Calculated properties

LaIrCd (Cmcm)
functional: r²SCAN
modulus of the iridium nuclear quadrupole coupling e²Qq/h: 478 MHz
Ir NQR frequency ν_NQR (highest line): 263 MHz

UAuSn (P6₃/mmc), Mössbauer signal from 197Au nuclei
functional: r²SCAN
quadrupole splitting ΔEQ of Au: 2.16 mm/s
Vzz(Au): 20.3 ×10²¹ V/m²
(Vxx − Vyy)/Vzz at the Au site: 0.06

SrFeIrAs2 (I-4m2)
functional: r2SCAN with spin–orbit coupling
iron orbital moment m_orb for S ∥ c: 0.003 μ_B
orbital magnetic moment of iron with spins along [110]: 0.091 μ_B

Sr₂YAu₂ (P4/mbm)
functional: r²SCAN
Vzz(Au): 6.59 ×10²¹ V/m²
(Vxx − Vyy)/Vzz at the Au site: 0.58
modulus of the gold nuclear quadrupole coupling e²Qq/h: 87.2 MHz
Au NQR frequency ν_NQR (highest line): 46.0 MHz

Zn deposited on Ge(100)
functional: r²SCAN
interface energy: 0.67 J/m^2

PdAu6In (Amm2)
functional: r²SCAN
(Vxx − Vyy)/Vzz at the Pd site: 0.02

LiPb2CeSe4 (P2/m)
functional: r2SCAN+rVV10
shortest Li–Se bond length: 2.88 Å
shortest Ce–Se bond length: 2.93 Å
shortest Pb–Se bond length: 3.04 Å

parakeldyshite (Na₂ZrSi₂O₇) (P1̄), holes
functional: r2SCAN with spin–orbit coupling
max. power factor/τ (T = 900 K): 18 ×10¹⁰ W/(m K² s)

pyrochlore Cd₂Re₂O₇
functional: PBE+D3
Re spin magnetic moment ms: 0.00 μ_B

ScGa7N8 (Cm), Ga on N's site, site 2a at 0.69 0 0.0
functional: r2SCAN with HSE06 band edges
remark: further charges may be stable
N_unpaired (q = +2): 2

K₅GaSn₂ (P2₁/m)
functional: r2SCAN shifted to the HSE06 gap
real refractive index (589 nm): 2.30

La₈CuAu₂ (C2/m)
functional: r²SCAN
Vzz(Au): 21.3 ×10²¹ V/m²
(Vxx − Vyy)/Vzz at the Au site: 0.34

Ba2AuZn (P4/mmm)
functional: r²SCAN
Vzz(Au): -9.53 ×10²¹ V/m²
(Vxx − Vyy)/Vzz at the Au site: 0.00

Tl3YNp2Te6 (C2/m)
functional: r2SCAN+rVV10 shifted to the HSE06 gap
589 nm absorption coefficient due to k-conserving transitions: 7.4 per μm

NiPd₉Cu₂ (P4/mmm)
functional: r²SCAN
enthalpy of formation: -0.03 eV atom⁻¹

AgNi2O4 (R-3m)
functional: r²SCAN
spin-wave exchange stiffness D: 1090 meV Å²
exchange constant A: 5.8 pJ/m